{"formula": "rhombohedral Ba₂AuAl", "sg": "#160", "xc": "r²SCAN+rVV10", "unscreened intraband plasma energy [eV]": 2.73, "minimum Drude plasma frequency over polarization directions [eV]": 1.92, "position of the lowest plasmon resonance [eV]": 7.52, "quasi-static Q_LSPR (−ε1/ε2) at 633 nm": 0.98, "total solar absorptance of an opaque surface [%]": 42, "T_lum (film thickness 10 nm) [%]": 52}